First-principles data

Calculations on the reaction CoCp(CO)2 → Co(C5H5)(CO)* + CO (CoCp(CO)2 = dicarbonyl(cyclopentadienyl)cobalt) on a-Al2O3 with a surface OH coverage of 7.2 per nm² (1.11 nm² surface unit cell, gas-phase pressure of 10 Pa) with transition-state theory on rev-vdW-DF2//r2SCAN+rVV10 (remark: this method missed its lab check on sticking probabilities; includes a surface proton's move; one patch of a glass that a learned potential made; the slab has a lower form; with estimated vibrations) yield a log10 of the net rate per site in s⁻¹ at 150 °C, for this reaction in the absence of competing ones of -11.3, a log10 of the net rate per site in s⁻¹ at 250 °C, for this reaction in the absence of competing ones of -9.2, a log10 of the net rate per site in s⁻¹ at 350 °C, for this reaction in the absence of competing ones of -7.7 and a log10 of the net rate per site in s⁻¹ at 450 °C, for this reaction in the absence of competing ones of -6.7.